{"compound": "β-(Al0.25Ga0.75)2O3/β-Al1.25In0.5Ga0.25O3 heterostructure, (001) orientation, at the in-plane lattice constant of β-Al0.25Ga1.75O3", "method": "a dielectric-dependent hybrid+SOC", "band offset CBM(β-Al1.25In0.5Ga0.25O3) − CBM(β-(Al0.25Ga0.75)2O3) [eV]": 0.066, "computed band gap of β-(Al0.25Ga0.75)2O3 [eV]": 5.478, "computed band gap of β-Al1.25In0.5Ga0.25O3 [eV]": 5.601}
{"compound": "Pt substituting for Ti at the TiN(001)/Si(001) interface", "system": "1.35 × 10¹⁴ atoms per square centimeter", "method": "HSE06 hybrid DFT", "remark": "an idealized interface; the same calculation in r2SCAN failed its lab check", "Schottky barrier height for electrons [eV]": 0.84, "valence-band Schottky barrier [eV]": 0.31}
{"compound": "cubic GaP(110)/antifluorite K2S(110) heterojunction", "method": "r2SCAN+rVV10 with HSE06 band edges", "band offset VBM(GaP) − VBM(K2S) [eV]": 1.76, "band offset CBM(GaP) − CBM(K2S) [eV]": 0.62}
{"compound": "a-CaO/1L-MoSe2 insulator-semiconductor interface", "method": "dielectric-dependent PBE0", "remark": "a learned potential made the glass; this method failed its lab check", "computed band gap of the dielectric [eV]": 4.768}
{"compound": "Pnma PtSi(101) on I4mm BaSrTi2O6(100) [perovskite (110)]", "method": "r2SCAN+rVV10 with HSE06 band edges", "remark": "this method failed a lab check: a barrier's change between two metals on one substrate", "barrier height Φ_Bn [eV]": 0.06, "barrier height Φ_Bp [eV]": 3.24}
{"compound": "rhombohedral NiS(11-20)/tetragonal Rb2CaH4(001) interface", "method": "r2SCAN+rVV10 with HSE06 band edges", "remark": "this method failed a lab check: a barrier's change between two metals on one substrate", "barrier height Φ_Bn [eV]": 3.33, "barrier height Φ_Bp [eV]": 1.09}
{"compound": "NbS2/1L-ZrSe2 contact", "method": "r2SCAN+rVV10 with HSE06 band edges", "remark": "this method failed a lab check: a barrier's change between two contacts, against spectra", "barrier height Φ_Bn [eV]": 1.028, "barrier height Φ_Bp [eV]": 0.014}
{"compound": "Pt(111) on top of ZnTiO3(0001) (ilmenite type)", "method": "r2SCAN+rVV10", "vertical distance across the interface [Å]": 2.17}
{"compound": "a-Sc0.6Zr0.4O1.46N0.16/GaN insulator-semiconductor interface", "method": "r2SCAN meta-GGA", "remark": "a learned potential made the glass", "mass density of the insulator [g cm⁻³]": 4.360, "insulator ε_∞": 4.604}
{"compound": "Se substituting for Ge or Si at the Ge/Si(001) heterointerface", "system": "1.69 × 10¹⁴ atoms per square centimeter", "method": "HSE06 hybrid DFT", "impurity energy at the interface relative to the Si interior [eV]": 0.00, "impurity energy at the interface relative to the Ge interior [eV]": -0.11, "transfer energy from bulk Si to bulk Ge [eV]": 0.11}
{"compound": "rock-salt ErAs(100)/monoclinic As2Te3(100)", "method": "r2SCAN+rVV10", "shortest interfacial contact distance [Å]": 3.05, "interface dipole Δ [eV]": -0.17}
{"compound": "tetragonal Sr2ZnN2(001)/cubic CdSe(100)", "method": "r2SCAN+rVV10", "work of separation [J m-2]": 0.93, "shortest interfacial contact distance [Å]": 2.16, "interface dipole Δ [eV]": -2.46}
{"compound": "K0.5Na0.5SbO3/KNbO3 heterostructure, (001) orientation, at the in-plane lattice constant of KNbO3", "method": "a dielectric-dependent hybrid+SOC", "band offset VBM(K0.5Na0.5SbO3) − VBM(KNbO3) [eV]": -0.405, "computed band gap of K0.5Na0.5SbO3 [eV]": 1.897, "computed band gap of KNbO3 [eV]": 2.889}
{"compound": "interstitial Cl at the MoSi2(110)/Si(001) interface", "system": "1.12 × 10¹⁴ atoms per square centimeter", "method": "r2SCAN meta-GGA", "remark": "another sort of site lies lower; an idealized interface; this method failed its lab check", "impurity energy at the interface relative to the Si interior [eV]": -2.37, "E(solute at interface) − E(solute in bulk MoSi2) [eV]": -7.89, "site energy inside MoSi2 with respect to that inside Si [eV]": 5.53, "change in the conduction-band Schottky barrier with dopant segregation (doped − undoped) [eV]": 0.05}
{"compound": "Cu(111) on top of YOF(0001) (rhombohedral oxyfluoride type)", "method": "r2SCAN+rVV10", "remark": "this method failed a lab check: a work of adhesion's change between two substrates", "work of separation [J m-2]": 0.48, "W_ad (capped at 2γ_metal) [J m-2]": 0.48, "contact angle θ [°]": 138}
{"compound": "TcO3F bilayer", "method": "r2SCAN+rVV10", "remark": "this method failed a lab check: normal stiffness", "layer-breathing force constant per unit area (K_z) [GPa/nm]": 61.6}
{"compound": "tetragonal CuInSe2(101)/tetragonal CdGeAs2(101) heterojunction, lattice match 2", "method": "r2SCAN+rVV10 with HSE06 band edges", "remark": "this method missed its lab check", "band offset VBM(CuInSe2) − VBM(CdGeAs2) [eV]": -0.65, "band offset CBM(CuInSe2) − CBM(CdGeAs2) [eV]": -0.36}
{"compound": "In0.9375Ga0.0625As/AlAs0.625Sb0.375 on InP(001)", "method": "HSE06+SOC", "band offset CBM(AlAs0.625Sb0.375) − CBM(In0.9375Ga0.0625As) [eV]": 0.988, "band offset VBM(In0.9375Ga0.0625As) − VBM(AlAs0.625Sb0.375) [eV]": 0.188, "computed band gap of In0.9375Ga0.0625As [eV]": 0.346, "computed band gap of AlAs0.625Sb0.375 [eV]": 1.523}
{"compound": "V2Ga5/6H-SiC(0001) interface", "method": "r2SCAN meta-GGA", "specific interfacial energy [J m-2]": 1.74}
{"compound": "P-4m2 InGaP2(100) [zincblende (110)] on I-42d AgAlSe2(110), fit 2", "method": "HSE06 hybrid DFT", "remark": "this method missed its lab check", "band offset VBM(InGaP2) − VBM(AgAlSe2) [eV]": 0.79, "band offset CBM(InGaP2) − CBM(AgAlSe2) [eV]": 0.28}
{"compound": "I4/mmm Ca4P2O(001) on P42/mnm TiO2(100)", "method": "r2SCAN+rVV10 with HSE06 band edges", "band offset VBM(Ca4P2O) − VBM(TiO2) [eV]": 2.64, "band offset CBM(Ca4P2O) − CBM(TiO2) [eV]": 1.30}
{"compound": "amorphous Ho0.7Ti0.3O1.2N0.3 on GaN", "method": "r2SCAN meta-GGA", "remark": "a learned potential made the glass", "mass density of the insulator [g cm⁻³]": 7.245, "insulator ε_∞": 4.579}
{"compound": "VPt2/AlGaN2(0001) interface", "method": "r2SCAN with HSE06 band edges", "remark": "this method failed its lab check", "barrier height Φ_Bn [eV]": 1.86, "barrier height Φ_Bp [eV]": 2.32}
{"compound": "AlB2-type YSi2(10-10)/tetragonal CdSnP2(100)", "method": "r2SCAN+rVV10", "remark": "this method failed a lab check: work of separation", "work of separation [J m-2]": 1.41}
{"compound": "interface between largely disordered TiZn and a-ZrO2", "method": "r2SCAN meta-GGA", "remark": "a learned potential made the glass", "Φ_m,vac (separated metal slab) [eV]": 3.670, "W_sep (unrelaxed) [J m-2]": 3.366}
{"compound": "Ti3AlC2/GaN(0001) interface", "method": "r2SCAN with HSE06 band edges", "remark": "this method failed its lab check", "barrier height Φ_Bn [eV]": 2.15, "barrier height Φ_Bp [eV]": 1.01}
{"compound": "In0.4375Ga0.5625As0.0625P0.9375/AlGaAs (87.5% Al) heterostructure, (001) orientation, at the in-plane lattice constant of GaAs", "method": "HSE06+SOC", "band offset CBM(Al0.875Ga0.125As) − CBM(In0.4375Ga0.5625As0.0625P0.9375) [eV]": 0.029, "band offset VBM(In0.4375Ga0.5625As0.0625P0.9375) − VBM(Al0.875Ga0.125As) [eV]": 0.055, "computed band gap of In0.4375Ga0.5625As0.0625P0.9375 [eV]": 1.881, "computed band gap of Al0.875Ga0.125As [eV]": 1.965}
{"compound": "Sb(01-12)/1L-phosphorene contact", "method": "r2SCAN+rVV10", "W_ad (unrelaxed) [J m-2]": 0.412, "out-of-plane spacing between the 2D layer and the electrode [Å]": 3.345, "WF of the contact [eV]": 4.300, "ΔE_vac on adding the sheet [eV]": 0.209}
{"compound": "rhombohedral MoS2(0001)/6H SiC(0001)B heterojunction", "method": "r2SCAN+rVV10 with HSE06 band edges", "band offset VBM(MoS2) − VBM(SiC) [eV]": 0.18, "band offset CBM(MoS2) − CBM(SiC) [eV]": -1.32}
{"compound": "trigonal Nd2O2S(0001)/tetragonal SrO2(001) heterojunction", "method": "r2SCAN+rVV10 with HSE06 band edges", "remark": "4f levels left out", "band offset VBM(Nd2O2S) − VBM(SrO2) [eV]": 0.83, "band offset CBM(Nd2O2S) − CBM(SrO2) [eV]": 0.01}
{"compound": "interface between CdOs and a-HfO2", "method": "r2SCAN meta-GGA", "remark": "a learned potential made the glass", "Φ_m,vac (separated metal slab) [eV]": 3.907, "W_sep (unrelaxed) [J m-2]": 0.651}
{"compound": "pyrite-type CuS2(110)/cubic ScPdSb(110)", "method": "r2SCAN+rVV10", "shortest interfacial contact distance [Å]": 2.41, "interface dipole Δ [eV]": 1.24}